At the r²SCAN level, SrClBr (#129) shows a mean electronic dielectric constant ε∞ of 2.944, a directionally averaged long-wavelength refractive index of 1.716 and an optical anisotropy Δn (ne − no) of -0.009.
At the LDA level, ZnPb₂SeTe₂ (#119) (remark: doubtful: the gap is so narrow that the bands may be inverted) shows a conduction-band effective mass of 0.49 m0.
According to optB88-vdW, AuLaSe₂ (#58) (-4.5% biaxial strain in the (010) plane) has a mean atomic volume of 27.6 A^3/atom.
At the TPSS level, In₂WSbO₈ (#65) shows a calculated bandgap energy of 0.00 eV.
At the GW (G0W0 from r2SCAN) level, Ag2Ga2SeSTe2 (C2) (+1% biaxial strain in the (001) plane, other dimensions held) shows a calculated bandgap energy of 1.40 eV.
According to PET-OMAD-S (machine-learned potential), TaCuSn (P63/mmc) has an E_form of 0.08 eV/atom.
At the PBEsol level, D022 Pd₃V (#139) (+1% biaxial strain in the (001) plane) shows a lowest optical phonon frequency at Γ (imaginary shown as negative) of 145.0 cm-1.
According to rev-vdW-DF2, PtHfS₃Se (#8) has a mean atomic volume of 21.3 A^3/atom.
As measured, Nb2O5 (phase not stated) has a band gap of 3.4 eV (n-type). At the HSE06+D3(BJ) level, Nb₂O₅ (#59) shows a calculated bandgap energy of 3.81 eV.
According to rVV10, AlCdIrTi (#216) has a Hill-averaged shear modulus GH of 27.41 GPa, a Young's modulus (Voigt–Reuss–Hill average) of 77.56 GPa, an elastic tensor component C11 of 157.5 GPa, an elastic tensor component C12 of 149.2 GPa and an elastic tensor component C44 of 72.67 GPa.
According to LDA, LuNaRb₂F₆ (#87) has a calculated Eg^dir of 5.448 eV.
According to BLYP, AuCuZr₈Hf₂ (#139) (remark: doubtful: it includes the strain energy of another functional's geometry) has an E_form of -0.11 eV/atom.